1. hydroxylated monoclinic HfO2(-111), with 2.3 terminal OH and 2.3 bridging OH per nm², intact adsorbed CF2, coverage 0.76 per nm²: r²SCAN on r²SCAN+rVV10 geometries (remark: at best metastable, as a reacted form is lower; a bond of the surface opens) vacuum-level shift upon adsorption (vs. the adsorbate-free surface) 0.36 eV